| compound | space group | functional | result |
|---|---|---|---|
| GaPTh2 | Cmcm | DFT-r2SCAN | mean atomic volume 25.9 Å³ per atom |
| GeSb2Zn(320) surface | Pna21 | r2SCAN+rVV10 | surface energy 0.67 J m-2 |